DFT results

## Sc2SeS [No. 160]
r²SCAN results
N(E) within ~0.2 eV of EF: 0.194 states/eV per atom
average vF: 2.725 10⁵ m/s

## NiPtCoMn [No. 47], -1.5% biaxial strain in the (001) plane
optB86b-vdW results
N(E) within ~0.2 eV of EF: 1.133 states/eV per atom
average vF: 2.679 10⁵ m/s
electron spin polarization in an energy window around EF: 35.36 %
highest spin magnetic moment among all atomic sites: 2.849 μ_B
energy relative to the unstrained structure: 5.967 meV/atom
average of the two in-plane principal stresses (tension taken as positive): -5.212 GPa

## Sn8PbGe [P4/m]
PBEsol results
maximum zone-centre vibrational frequency of the computational cell: 111.3 cm⁻¹

## KInO2 [P63/mmc], +2% biaxial strain in the (11-20) plane, other dimensions held
DSH results
computed min. direct gap: 4.981 eV